First-principles data

Compound	Symmetry	Method	Result
Co2Eu2O2SSe	P3m1	HSE06	calculated VBM–CBM gap 0.73 eV
Bi2CuPaS6	R3	r²SCAN shifted to the HSE06 gap+SOC	calculated optical absorption onset relative to Eg 0.04 eV; direct absorption onset at α = 10 μm⁻¹ 1.99 eV; α_direct at λ = 589 nm 14 per μm; theoretical maximum power conversion efficiency of a 0.5 μm thick solar cell from direct absorption 26.1 %
FeNi4Cu	Pmmm	r²SCAN	absorption cross section per particle volume (C_abs/V) for a small sphere immersed in water, 400 to 700 nm 14 μm²/μm³; absorption cross section per particle volume (C_abs/V) for a small sphere immersed in water, 700 to 1350 nm 4.1 μm²/μm³
FeRu4Ga3	I4/mmm	r²SCAN	elastic tensor component C11 394 GPa; elastic tensor component C12 120 GPa; elastic tensor component C13 177 GPa; elastic tensor component C33 343 GPa; elastic tensor component C44 140 GPa; elastic tensor component C66 83.8 GPa
Ba4NiO12Re2	R-3m	r²SCAN+U	absolute value of the nuclear quadrupole coupling constant of rhenium 185 MHz; highest nuclear quadrupole resonance frequency of rhenium 55.5 MHz
PCl3	Pnma	r²SCAN+rVV10	mh* along a 1.4 mₑ; hole effective mass along c 1.6 mₑ; effective hole mass parallel to b 6.3 mₑ
Ba3Cu2Sb4Zn2	P-3m1	r²SCAN+rVV10	solar absorptance at zero transmittance 59 %; light transmittance τv of a 10 nm layer 29 %; width of the hyperbolic region 0.00 eV; mean imaginary part of the interband dielectric function from 800 to 2500 nm 1.4
Ac3CoMn2O9	P-3m1	r²SCAN+U	volume magnetization μ0M 0.63 T; spin polarization at the Fermi level 100 %
PrMn7O12	C2/m	r²SCAN+U	average volume per atom 10.4 Å3/atom
Mg6SnZn2	Immm	r²SCAN	enthalpy of formation -0.07 eV/atom
HfRh5Zn4	P4/mmm	r²SCAN	mean net atomic charge of Hf from Bader analysis 1.68 e; mean net atomic charge of Rh from Bader analysis -0.68 e; mean net atomic charge of Zn from Bader analysis 0.43 e
Sc2Ru3Sn	P-3m1	r²SCAN	imaginary dielectric function ε2 (interband only) at 3 eV 13; imaginary dielectric function ε2 (interband only) at 5 eV 13
BNa2RbS3	Pmmn	r²SCAN+rVV10	energy separation between the two highest valence bands 0.03 eV
C7H15ClN2O	P2_1	r²SCAN+SOC	spin splitting of the valence band 2 meV; energy separation of the spin-split conduction bands 1 meV
CaSbO2Cl	Cmcm	r²SCAN	average volume per atom 17.2 Å3/atom
Rh3SbZn3	R-3m	r²SCAN	shear modulus of elasticity 52.2 GPa; elastic modulus 141 GPa; Poisson's coefficient ν 0.35; density 9.46 g/cm³; bulk modulus −V(∂P/∂V) 158 GPa; universal elastic anisotropy (AU) 2.4
PdPtRhSc	Pmmm	r²SCAN	occupation n_3d per Sc atom 1.8; occupied Sc 3d band center relative to the Fermi level -2.71 eV; occupation n_4d per Rh atom 8.4; occupied Rh 4d band center relative to the Fermi level -2.19 eV; occupation n_4d per Pd atom 9.2; occupied Pd 4d band center relative to the Fermi level -3.25 eV
Ge2IrNiSr	I-4m2	r²SCAN	distance between the nearest iridium and germanium atoms 2.42 angstrom; distance between the nearest nickel and germanium atoms 2.42 angstrom; distance between the nearest strontium and germanium atoms 3.26 angstrom
BaPd2Sb2	I4/mmm	HSE06	bandgap calculated with spin–orbit coupling (SOC) 0.00 eV
Ag5Au4Zn4	I4/m	r²SCAN	partial DOS of Ag 4d states at EF per eV and Ag atom 0.039; partial DOS of Au 5d states at EF per eV and Au atom 0.070; partial DOS of Zn 3d states at EF per eV and Zn atom 0.004
CaCuMg	P2_1/c	r²SCAN	mean Bader basin volume V_Bader of Ca 16.0 Å3; mean Bader basin volume V_Bader of Mg 15.4 Å3; mean Bader basin volume V_Bader of Cu 37.6 Å3
NSi2V4	Pbam	r²SCAN	mean Bader basin volume V_Bader of V 10.2 Å3; mean Bader basin volume V_Bader of Si 16.9 Å3; mean Bader basin volume V_Bader of N 9.6 Å3
Ag2F3Rb	Pmmn	r²SCAN+SOC	spin splitting of the valence band 0.00 meV; linear spin-splitting coefficient for holes 0.00 eV Å; energy separation of the spin-split conduction bands 0.00 meV; conduction-band spin-splitting coefficient α 0.00 eV Å
Mo3Se2Te4	P-6m2	r²SCAN+rVV10	mean Bader basin volume V_Bader of Mo 15.4 Å3; mean Bader basin volume V_Bader of Te 31.1 Å3; mean Bader basin volume V_Bader of Se 25.7 Å3